crystal & space group & case & functional & result \\
\hline
rhombohedral scandium oxyiodide & R-3m, rhombohedral & (0001) slab & r2SCAN+rVV10 & semilocal ionisation energy 5.44 eV; semilocal electron affinity 3.95 eV \\
trigonal lithium tin chloride Li2SnCl6 & P-31m, trigonal & - & r2SCAN+rVV10 & net magnetic moment 0.00 μB/atom \\
tetragonal Cs-Pt-Zn compound CsPt4Zn2 & P4/mmm, tetragonal & - & PBE & formation energy -0.23 eV/atom \\
orthorhombic cesium barium indium telluride CsBaInTe3 & Cmcm, orthorhombic & (010) slab & r2SCAN+rVV10 & ionization energy 3.52 eV \\
monoclinic sodium nickel arsenide NaNi2As2 & C2/m, monoclinic & (001) slab, spin polarization neglected & r2SCAN & surface energy 0.44 J/m2 \\
Pa3Sb4 & I-43d & - & PBE & calculated band gap 0.00 eV \\
tetragonal lanthanum nickel gallium germanide LaNiGaGe2 & I4mm, tetragonal & (100) slab & RPBE & barrier to splitting gaseous H2 in RPBE 0.26 eV; energy of H2's fragments side by side in RPBE -0.09 eV \\
tetragonal Pd-Hg compound PdHg2 & P4/mmm, tetragonal & - & r2SCAN & density 12.61 g/cm³; energy above competing phases -8 meV/atom; cohesive energy 1.86 eV/atom; states at Fermi level 0.39 per eV per atom \\
tetragonal Tm-Pd-Tl compound Tm5Pd2Tl & I4/mcm, tetragonal & species: H2 & r2SCAN & energy given off on taking up H2 2.28 eV per molecule; mass that the first step takes up as H2 0.21 % \\
Rh on Ru(0001) at +1.5% strain and 220 °C & - & - & RPBE & d-band centre -1.78 eV; lowest exchange energy with the second layer 0.45 eV; CO adsorption energy -1.54 eV \\
cubic La3ThON3 & Pm-3m, cubic & - & r2SCAN & net magnetic moment 0.00 μB/atom \\
BeGa2Br4 & P21 & - & r2SCAN+rVV10, averaged at 300 K & mean hole mass 1.66 mₑ \\
triclinic UTaO5F & P-1, triclinic & - & r2SCAN+rVV10 & volume 14.4 Å³/atom \\
GaAlSeS2 & P-3m1 & - & r2SCAN+rVV10 & density 3.78 g/cm³; energy above competing phases 43 meV/atom; cohesive energy 4.07 eV/atom \\
LiSbTeO6 & P312 & - & r2SCAN+rVV10 & density 5.45 g/cm³; cohesive energy 4.17 eV/atom \\
SiC: 4H-SiC with 1 C, 2 N and 1 P added, and 3 Si removed, structure 66b968 & - & - & r2SCAN & energy from the start -1.71 eV \\